When an adlayer of atomic Cl on Si-terminated HfSi(210) (axes b < c < a) (1.07 nm² cell) is calculated with harmonic free energies on r²SCAN+rVV10//rev-vdW-DF2 (remark: not checked against measurements; rough, and ignores reactions; a lower bound, as no denser layer was counted), the equilibrium coverage (300 °C, under 10 Pa of Cl2) is 9.4 per nm² and the equilibrium coverage (400 °C, under 10 Pa of Cl2) is 9.4 per nm².